compound; space group; case; method; remark; result
amorphous Ga2O3 (a-Ga2O3); -; "13 O atoms (those within 4 Å of the defect) at an O vacancy holding one H (charge -1; as H on metal; the missing O was bonded to 3 Ga; nearest metals Ga at 1.5 Å, Ga at 1.8 Å, Ga at 2.2 Å, Ga at 3.3 Å and Ga at 3.4 Å)"; r²SCAN; "not checked against measurements; a learned potential made the glass; metals trap two of the electrons; without the cell's charged background, about 0.2 eV higher per unit of positive charge"; mean initial-state ΔEB(O 1s) relative to the same atoms with no defect -0.14 eV
amorphous In-Ga-Zn-O (In:Ga:Zn = 1:2:1); -; O atom (bonded to 1 In, 1 Ga and 2 Zn at 1.88 to 2.37 Å), pristine structure from quench run 5; r²SCAN; "such values missed their lab check; a learned potential made the glass"; "C_Q (e²qQ/h) of ¹⁷O -2.54 MHz; asymmetry parameter η of the electric field gradient tensor 0.79"
α-quartz SiO2(0001) with a geminal silanol density of 9.7 nm⁻²; -; "surface Si atom (bonded to 3 O, and to S of the adsorbate; 1.0 Å below the adsorbate-free surface's top heavy atom) beside reacted atomic S (turned into HOS (with OH from the slab, on Si)), adsorbed at an areal density of 0.70/nm²"; HSE06 ΔSCF on r2SCAN+rVV10 geometries; "its lab check passed, but had no case like this; other products may be lower"; "BE(Si 2p3/2) relative to E_vac of the surface prior to adsorption (single-line experimental calibration) 108.33 eV; Si 2p3/2 binding energy shift relative to the substrate peak -0.41 eV"
MgF2(110); -; ligand transfer F* + SiHCl(CH3)2 → H* + SiFCl(CH3)2, which hands H to a top Mg atom (originally bonded to 5 F), periodic surface cell, 1.58 nm² in area; r2SCAN+rVV10; the ligand ends on another atom; H-Mg distance after reaction between the atoms meant to be bonded 3.52 Å
HF* on Rh(100); -; -; rev-vdW-DF2; this method missed its lab check; chemisorption or physisorption energy (negative if bound) -0.21 eV
Ga vacancy near the interface of coherently strained Al0.25Ga0.75N on GaN(0001); -; 4.2 Å into the Al0.25Ga0.75N from interface 1, the Ga face, (0001), of GaN against Al0.25Ga0.75N; r²SCAN; "one site in one model; a metastable level in HSE06; the defect moves or rebonds away from this site; the same calculation in HSE06 missed its lab check"; defect transition level (+3/+2) above EV of GaN 0.45 eV
diamond (carbon); -; Ag_C center, charge -2, spin 1/2, about Cs symmetry, nucleus: C with 3 C at 1.47 to 1.49 Å and 1 Ag at 1.90 Å, 3.05 Å from the atom with the most spin, mean of 2 alike; r2SCAN on HSE06 geometries; in a test radical the isotropic part was over 25% off the all-electron value; "isotropic HFCC for ¹³C 8.51 MHz; dipolar part of the ¹³C hyperfine interaction, (A∥ − A_iso)/2 9.21 MHz"
ruthenium monosilicide; Pm-3m; indium diffusing by the vacancy mechanism, Si-substitutional, in a pair with V_Si, rich limits at Δμi = 0 or zero vacancy formation energy, whichever is reached first, without other compounds; r²SCAN; "this method missed its lab check; diffusion in real samples may be far faster"; "diffusion activation energy at the equilibrium vacancy concentration under Ru-rich conditions 2.39 eV; diffusion activation energy at the equilibrium vacancy concentration under Si-rich conditions 2.66 eV"
clean Si(001)-(2×1) apart from the reaction site; -; "reaction SiHCl2* → SiHCl* + Cl* (decomposition of an adsorbed fragment; the group's Cl moves to a surface Si atom that is three or more bonds from its site, and its Si atom bonds to a surface Si atom that is two bonds from its site) at the two atoms of one dimer (Si-SiHCl2 and Si-H), slab model with a 2.36 nm² lateral cell"; HSE06-D3(BJ)//r2SCAN+rVV10; "not checked against measurements; a state with two lone dangling bonds may have a lower, spin-polarized form; the reference surface relaxed to a lower form"; reaction energy -0.48 eV
the product complex of the gas-phase protolysis Nb((CH3)3CN)(N(CH3)2)3 + N2H4 → Nb((CH3)3CN)(N(CH3)2)2(NH2NH) + HN(CH3)2; -; singlet; r2SCAN-D4//ωB97X-D3(BJ); not checked against measurements; ΔH(298 K) relative to separated reactants -62.7 kJ mol⁻¹
a-InZnO (In:Zn = 1:3); -; "In atom (bonded to 5 O; to 6 O without the defect; 2.38 Å from the defect) at an O vacancy (charge +2; the missing O was bonded to 1 In and 4 Zn; nearest metals Zn at 2.0 Å, Zn at 2.1 Å, Zn at 2.3 Å, In at 2.4 Å and Zn at 3.0 Å)"; r²SCAN; "such values missed their lab check, which had only other elements; a learned potential made the glass; includes a lasting rearrangement of the glass; the sign means little, as η is near 1"; "¹¹⁵In quadrupolar coupling constant C_Q 113 MHz; asymmetry parameter η of the electric field gradient tensor 0.94"
zinc-blende ZnS; F-43m; Ag on Zn's site next to Cl on S's site, in its lowest form at each charge; DD-r2SCAN; not checked against measurements; "(0/1+) level relative to the valence band maximum 0.38 eV; pressure derivative of the (+1/0) level position above the valence-band maximum -9 meV/GPa; ∂(E_CBM − ε(+1/0))/∂P 70 meV/GPa"
bare β-Si3N4(0001); -; C atom (bonded to H and 2 C) of intact adsorbed RuCp2, coverage 0.67 per nm²; PBEsol ΔSCF on r2SCAN+rVV10 geometries; "its lab check passed, but had no case like this; the surface is metastable, as it has a lower form; partly dissociated, with a bond stretched by over 18%; less sure, as electrons probably drifted into a level that the hole pulls down"; BE(C 1s) relative to E_vac of the surface prior to adsorption (single-line experimental calibration) 289.98 eV
tantalum-doped GeO2 in the rutile (P42/mnm) structure (Ta on 4.17% of Ge sites, 1.5×10²¹ Ta atoms per cm³); -; periodically repeated neutral dopants, lattice constants fixed at the undoped r2SCAN values, no SOC; HSE06 on r2SCAN geometries; not checked against measurements; "computed average majority-spin Ta d-level energy in the gap above the valence-band edge 3.48 eV; computed bottom of the majority-spin Ta d level in the gap, above the valence band edge 3.48 eV; computed upper band edge of the in-gap Ta d level (majority spin) above the VB edge 3.48 eV; majority-spin in-gap Ta d level occupation 100 %; percentage of the majority-spin Ta d level in the gap residing on Ta 77 %"
rearranged bare-surface C54-TiSi2(001) with 5.1 F atoms per nm² adsorbed; -; removal of one surface atom as TiF(g), periodic surface cell, 1.57 nm² in area; rev-vdW-DF2//r2SCAN+rVV10; "not checked against measurements; a rebuilt layer, which a real surface needn't reach; an upper bound"; lowest-energy removal cost among the sites examined, any ligands taken off the surface 5.90 eV
monoclinic hafnia; P21/c; Ba_Hf center; r²SCAN; this charge state isn't settled; "distance of the Ba atom from the lattice site, charge +2 0.71 Å; distance of the Ba atom from the lattice site, charge 0 0.53 Å"